- Mg2GaSi (Amm2), -1.5% uniaxial strain along [100]: r²SCAN+SOC volume 19.0 Å³ per atom